Computed values

Crystal  Space group  Case  observed  Functional  Remark  Result
PbPt₆Ta  Amm2, #38  +0.5% equibiaxial strain in (100)  -  HSE12  -  density of states within about 0.4 eV of the Fermi energy 0.324 states/eV per atom
L12 TiAl3  Pm-3m  -  TiAl3 (phase not stated): band gap = 0 eV (metallic, no gap)  GW (G₀W₀@PBE)  -  calculated electronic band gap 0.0 eV
AlGaZn₂La  Imm2, #44  at p = 2 GPa  -  GGA-PBEsol  -  density of states within about 0.2 eV of the Fermi energy 0.287 states/eV per atom
Mo₈V₃Ti  P4̄m2, #115  -  -  GGA-PBEsol  -  calculated electronic band gap 0.0 eV
CuMo₂Nb₃  P4/mmm, #123  -  -  GGA-PBEsol  without LO-TO splitting  highest phonon wavenumber at q = 0 (without LO–TO splitting) 243 cm^-1
SnZnSr  P6̄m2, #187  -  -  DFT-LDA  doubtful  avg. Fermi velocity vF 4.275 10⁵ m/s
YCaNa₃S₄  P4̄3m, #215  -  -  GGA-PBEsol  -  formation energy from the elements -1.3 eV/atom
FrKMnF5  Pmmm  -  -  r²SCAN  -  volume per atom 20 Å3/atom